ωB97M-V//PBE0-D3(BJ) gives the gas-phase reaction SiH2(NHtBu)2 → SiH(NHtBu) + tBuNH2 (remark: not checked against measurements) a single-step enthalpy barrier at 298 K of 293.5 kJ/mol, a one-step free-energy barrier, ΔG‡, at T = 298 K and p = 1 bar of 292 kJ/mol, a one-step free-energy barrier, ΔG‡, at T = 500 K and p = 1 bar of 292 kJ/mol and a one-step free-energy barrier, ΔG‡, at T = 700 K and p = 1 bar of 292 kJ/mol.